1. surface reaction SiFCH3_ads → CH3_ads + SiF_ads on TaSi2(10-12), Si termination: RPBE//rev-vdW-DF2 (remark: the barrier may be too low, as DFT didn't follow the whole path) Ea from the adsorbed reactant 1.16 eV
2. elementary step CC(O)O* + * → CO2* + C* on Mo(321): r2SCAN+rVV10//rev-vdW-DF2 (remark: the same calculation in rev-vdW-DF2 missed its lab check; the saddle has no imaginary mode on a rigid slab; the barrier may be too low, as DFT didn't follow the whole path) Ea from the adsorbed reactant 1.00 eV
3. reaction C2H2* → 2 CH* on Ni/Si-terminated NiSi(010) (axes b < a < c): rev-vdW-DF2 (remark: this method missed its lab check; the barrier may be too low, as DFT didn't follow the whole path) Ea from the adsorbed reactant 1.13 eV, transition-state energy relative to the gas-phase reactant -1.63 eV
4. dissociation of adsorbed Ta(CH2)(CH3)2Cl2 to adsorbed Ta(CH3)2Cl2 and CH2 on N-terminated ε-TaN(10-11): r2SCAN+rVV10//rev-vdW-DF2 (remark: the same calculation in rev-vdW-DF2 missed its lab check) Ea from the adsorbed reactant 0.65 eV
5. AlCl3F* → AlCl2F* + Cl* on Al/Rh-terminated RhAl(110): rev-vdW-DF2 (remark: this method missed its lab check) Ea from the adsorbed reactant 0.45 eV
6. dissociation of adsorbed IrCl into adsorbed Ir and Cl on Ir(111): optB88-vdW//rev-vdW-DF2 (remark: the same calculation in rev-vdW-DF2 missed its lab check) Ea from the adsorbed reactant 1.09 eV
7. reaction Ru(C2H5)Cp(CO)2* → Ru(CH3CH)Cp(CO)2* + H* on Ru(0001): r2SCAN+rVV10//rev-vdW-DF2 (remark: the same calculation in rev-vdW-DF2 missed its lab check) Ea from the adsorbed reactant 0.25 eV, transition-state energy relative to the gas-phase reactant -3.06 eV
8. SiHCl* → SiCl* + H* on the Si-terminated NiSi2(111) surface: r2SCAN+rVV10//rev-vdW-DF2 (remark: the same calculation in rev-vdW-DF2 missed its lab check) Ea from the adsorbed reactant 0.36 eV
9. the reaction SiH3Cl* → SiH3* + Cl* on Si-terminated tetragonal MoSi2(112): RPBE//rev-vdW-DF2 (remark: the reactant is unbound in this method, so this means little) Ea from the adsorbed reactant 0.52 eV
10. reaction Rh(EtCp)(cod)* → Rh(cyclo[CH2CH2CHCHCH2CHCHCH])(EtCp)* + H* on Rh(211), cod: 1,5-cyclooctadiene: rev-vdW-DF2 (remark: this method missed its lab check; the barrier may be far too high, as the path may not begin at the reactant's lowest pose) Ea from the adsorbed reactant 0.70 eV, transition-state energy relative to the gas-phase reactant -2.55 eV
11. the reaction NH2* → NH* + H* on Al-terminated γ-TiAl(110): optB88-vdW//rev-vdW-DF2 (remark: the same calculation in rev-vdW-DF2 missed its lab check) Ea from the adsorbed reactant 0.94 eV
12. reaction SiN(C(CH3)(NCH(CH3)2))(CH(CH3)2)* → iPr-amd* + Si* on Co(0001), iPr-amd: N,N'-diisopropylacetamidinate: optB88-vdW//rev-vdW-DF2 (remark: the same calculation in rev-vdW-DF2 missed its lab check; the barrier may be far too high, as the path may not begin at the reactant's lowest pose) Ea from the adsorbed reactant 0.57 eV
13. CH3CCHCCH3* → CH3CCHCCH2* + H* on Al/Sc-terminated Al3Sc(111): rev-vdW-DF2 (remark: this method missed its lab check) Ea from the adsorbed reactant 0.95 eV
14. C6* (chain) → CCCC* + C2* on Si-terminated CoSi2(111), chain-C6: a chain of bare carbon atoms: optB88-vdW//rev-vdW-DF2 (remark: the same calculation in rev-vdW-DF2 missed its lab check; the surface itself rearranges) Ea from the adsorbed reactant 0.94 eV
15. SiBr2Cl2(ads) → SiBr2Cl(ads) + Cl(ads) on TiSi(210) (Si termination, b < c < a setting): rev-vdW-DF2 (remark: this method missed its lab check; only an estimate, as no saddle converged) Ea from the adsorbed reactant 0.29 eV, transition-state energy relative to the gas-phase reactant -0.44 eV
16. the reaction SiH2Cl* → SiHCl* + H* on Ru/Si-terminated CsCl-type RuSi(110): RPBE//rev-vdW-DF2 Ea from the adsorbed reactant 0.58 eV